DFT results

crystal; symmetry; case; expt.; method; remark; result
Na2W2O7; Cmc21; -; -; r2SCAN meta-GGA; -; "maximum thickness-extensional electromechanical coupling k_t² 9.2 %; highest longitudinal piezoelectric stress constant 2.18 C/m2; max. clamped-film piezoelectric constant e31,f 2.37 C/m2; hydrostatic piezoelectric strain constant 12.1 pC/N; lowest eigenvalue of the piezoelectric strain tensor d_3jk (field along polar axis 3) -7.1 pC/N"
Si2S3; R-3, No. 148; -; -; HSE06 hybrid DFT; -; computed electronic band gap 3.34 eV
AlBe2LiS4; P21/c, No. 14; -; -; r2SCAN meta-GGA; -; "shear modulus 39 GPa; Young's modulus 98 GPa"
Co4GeB; Pnma, No. 62; -; -; r²SCAN+DMFT at 600 K with a fixed double counting, paramagnetic, from the conductivity under 0.5 eV; -; ħω_p (DMFT, σ(ω) integrated from 0 to 0.5 eV) 4.42 eV
calcium digermanide (CaGe2); P-3m1, No. 164; -; -; r2SCAN meta-GGA; -; "rms Fermi velocity 4.73 10⁵ m/s; Drude plasma frequency for E ∥ a 1.92 eV; plasma frequency along the b axis 1.92 eV; plasma energy along the c direction 1.32 eV"
CuAu-type copper indium diselenide; -; -; "CuInSe2 (I-42d): cohesive energy = 3.239 eV per atom (mass spectrometry); CuInSe2 (chalcopyrite, I-42d): density = 5.77 g/cm³"; r2SCAN meta-GGA; -; "crystal density 5.68 g/cm3; energy relative to the most stable decomposition products -34 meV atom⁻¹; E_coh 3.39 eV atom⁻¹"
TaNbCo6; Fm-3m; -; -; r2SCAN meta-GGA; -; volume 11.9 Å³/atom
(11-2) MoNb4Ti2Hf surface; C2/m, No. 12; -; -; r2SCAN meta-GGA; -; surface energy 2.30 J m-2
CaGeTe2; Pm, No. 6; -; -; r²SCAN+rVV10; -; magnetization M 0.00 μB/atom
Au4Sc3Li; Im-3m, No. 229; -; -; DFT (PBEsol); -; "shear modulus 33 GPa; Young's modulus 89 GPa"
alpha-iron(III) oxide; R-3c, No. 167; -; size of the birefringence = 0.28 (haematite, at 589 nm), refractive index = 3 (hematite); r²SCAN+U with independent particles and r²SCAN+U's gap, at long wavelengths; -; "long-wavelength birefringence in the independent-particle approximation 0.152; index of refraction n(λ → ∞) at the independent-particle level 2.53"
Al2Co2Si; P-3m1, No. 164; -; -; r2SCAN meta-GGA; -; "highest Γ-point phonon frequency without LO–TO splitting 401 cm⁻¹; lowest optical phonon frequency 232 cm⁻¹; phonon ω_rms 285 cm⁻¹"
AlFeN2; P-4m2, No. 115; -; -; Boltzmann equation in r²SCAN; without scattering by spins; "lattice thermal conductivity anisotropy ratio κ_max/κ_min at 300 K (BTE, r2SCAN) 1.68; smallest principal value of the lattice thermal conductivity tensor at 300 K from the Boltzmann transport equation with r²SCAN 51.33 W/m·K; directionally averaged lattice thermal conductivity κ_L at 300 K from the r2SCAN phonon BTE 74.68 W/m·K"
Ni4Pr8O17; C2, No. 5; -; -; r²SCAN+U; "4f moments left out; the magnetic order is undecided"; magnetization M 0.21 μB/atom
W3Zn3O8; Cm, No. 8; -; -; r²SCAN+U; the magnetic order is undecided; magnetization M 0.00 μB/atom
LaIr3SiB; P-6m2; (11-22) surface; -; r2SCAN meta-GGA; -; workfunction 3.76 eV
InAu2Ag3; R32, No. 155; start: PBEsol; -; G0W0 from PBEsol; -; "PBEsol+G0W0 quasiparticle lifetime of electrons 2 eV above the Fermi level 13.6 fs; hot-electron inelastic scattering length at 2 eV by G0W0 starting from PBEsol 15.0 nm; hole lifetime at 2 eV (G0W0 on PBEsol) 16.4 fs; hole λ_inel (2 eV, G₀W₀ on PBEsol) 13.7 nm; hot-electron inelastic scattering length at 5 eV by G0W0 starting from PBEsol 4.1 nm"
TaNbMoSi6; P3112; -; -; r²SCAN, with independent particles; -; "extinction coefficient k of the film at 365 nm 2.43; real part of the film's complex refractive index at 365 nm 4.07"
RaNiO3; Pnma; -; -; r²SCAN+U; -; volume 17.7 Å³/atom
Mo3LaO6; P-1, No. 2; temperature: 900, bands: hse06, carriers: electrons, doping: 19; -; AMSET without the carriers' screening of phonons (r²SCAN's bands fitted to HSE06's, with spin-orbit coupling); -; "S (AMSET, n_e = 10¹⁹ cm⁻³, T = 900 K) -536 μV/K; n-type PF_max at 900 K calculated with AMSET 4.7 μW/(cm K²); AMSET-calculated best-axis power factor (PF) at 900 K, maximized over electron concentration 11.7 μW/(cm K²); ratio of the maximum n-type power factor along the best axis to the worst-axis power factor at the same carrier concentration (AMSET, 900 K) 9.7; zT_max (n-type, 900 K, assumed κ_lat) 0.35"
Li2Cu4AlSi; P4/mmm; -; -; r2SCAN meta-GGA; -; "minimum plasma frequency over polarization directions 7.08 eV; ω_p,mid/ω_p,max (principal values) 1; solar absorptance of a flat surface 26 %; luminous transmittance in daylight (10 nm film) 63 %; plasmonic figure of merit −ε′/ε″ at 633 nm 2.36; reflectivity R(λ = 633 nm) 79 %"
InTa6S8; P-3; -; -; r2SCAN meta-GGA; -; volume 18.0 Å³/atom
Ga4LiGeO8; F-43m, No. 216; -; -; r²SCAN, from the Fermi surface; -; average plasma frequency ω_p 2.45 eV
MgAgF5; C2/c, No. 15; -; -; r2SCAN meta-GGA; -; volume 13.3 Å³/atom
SnLa2Te7; Cmmm, No. 65; -; -; vdW-DF-cx; -; formation energy per atom -0.92 eV atom⁻¹
(110) kesterite copper zinc silicon sulfide surface; -; -; -; r2SCAN meta-GGA; -; surface energy 0.71 J m-2
AuSbTe4; P-3m1, No. 164; -; -; r²SCAN+D4; -; "crystal density 7.98 g/cm3; energy relative to the most stable decomposition products 40 meV atom⁻¹; DOS at the Fermi level 0.59 per eV per atom"
GaGeSi3As; P212121; -; -; r²SCANh; -; formation energy per atom -0.06 eV atom⁻¹
LiYAlB6; Pmma; -; -; r2SCAN meta-GGA; -; B_0 170 GPa
FeIr; Pm-3m; -; -; r2SCAN meta-GGA; -; "crystal density 15.41 g/cm3; energy relative to the most stable decomposition products -56 meV atom⁻¹; E_coh 6.09 eV atom⁻¹; DOS at the Fermi level 0.24 per eV per atom"
ReTaTe; F-43m, No. 216; -; -; r2SCAN meta-GGA; -; magnetization M 0.00 μB/atom
Ga2MoS2; P63/mmc; -; -; r2SCAN meta-GGA; -; "rms Fermi velocity 8.28 10⁵ m/s; Drude plasma frequency for E ∥ a 6.26 eV; plasma frequency along the b axis 6.26 eV; plasma energy along the c direction 4.12 eV; average in-plane plasma frequency (r2SCAN) 6.26 eV"